DFT results

At the r²SCAN level, orthorhombic dilithium metasilicate (space group Cmc21) (-3.6% biaxial strain in the (001) plane) shows a longest distance from O to its first shell of neighbours of 1.684 Å and a strain normal to the (001) plane of 2.549 %.

According to PET-OMat-S (machine-learned potential), In5BSbPAs4 (space group Pm) (remark: without LO-TO splitting) has a highest zone-center phonon of 557 cm⁻¹.